Computed values

r2SCAN gives Mn2RuSi in Pmm2 a volume of 12.8 Å³ per atom.
r2SCAN predicts that La2Pd3PtGe4 in P-4m2 has a volume of 19.5 Å³ per atom.
r2SCAN gives TiNbZnIn in Pmmm a volume of 17.3 Å³ per atom.
r2SCAN predicts that HfZn11Al in C2/m has a volume of 14.6 Å³ per atom.
r2SCAN gives HoSm4N5 in #79 a volume of 15.8 Å³ per atom.
r²SCAN+U gives Cs3PuO4(OH)2·H2O in #14 a volume of 16.5 Å³ per atom.
r²SCAN+rVV10 predicts that InK3I4 in #65 has a volume of 42.7 Å³ per atom.
r2SCAN gives Sn4CuCo in #15 a volume of 21.4 Å³ per atom.
r2SCAN gives ZrPdAl in P63/mmc a volume of 17.2 Å³ per atom.
r2SCAN gives ScMoGe in P4/nmm a volume of 17.7 Å³ per atom.
r2SCAN gives Ni3Cu2Se8 in #12 a volume of 18.5 Å³ per atom.
r2SCAN gives TiZrCSe in #164 a volume of 15.0 Å³ per atom.
r2SCAN predicts that AgPd5Mn4 in #47 has a volume of 15.0 Å³ per atom.
r2SCAN predicts that ZnAg4Sr5 in #123 has a volume of 29.5 Å³ per atom.
r²SCAN+rVV10 gives Y2SnAt2 in R-3m a volume of 36.5 Å³ per atom.
r²SCAN+rVV10 gives RaLa2MnS5 in I4/mcm a volume of 24.8 Å³ per atom.